Simulation summary

We ran HSE on the complex formed by substitutional Ga and substitutional Ga in Si-I (charge -1, spin 1/2, about D3d symmetry, nucleus: Si with 4 Si at 2.35 to 2.36 Å, 5.87 Å from the atom with the most spin, mean of 6 alike) (remark: the isotropic part lacks core polarization) and found that its isotropic ²⁹Si hyperfine coupling a is -7.64 MHz and its axial ²⁹Si hyperfine coupling b (A∥ = a + 2b) is -1.57 MHz. We ran DD-PBE0 on HSE06 geometries on interstitial Si in 4H-SiC (P63mc) (4H polytype, charge +3, spin 1/2, about C3v symmetry, nucleus: Si with 3 C at 1.83 Å and 6 Si at 2.36 to 2.37 Å, part of the defect and with the most spin) (remark: this charge is never the stable one; the isotropic part lacks core polarization) and found that its isotropic ²⁹Si hyperfine coupling a is -1040 MHz and its axial ²⁹Si hyperfine coupling b (A∥ = a + 2b) is -38.3 MHz. We ran PBEsol on HSE06 geometries on a vacant Si site in beta-N$_4$Si$_3$ (charge 0, spin 1, about Cs symmetry, nucleus: Si with 4 N at 1.71 to 1.74 Å, 1.71 Å from the atom with the most spin, mean of 2 alike) (remark: the isotropic part lacks core polarization) and found that its isotropic ²⁹Si hyperfine coupling a is 10.5 MHz and its axial ²⁹Si hyperfine coupling b (A∥ = a + 2b) is -0.33 MHz.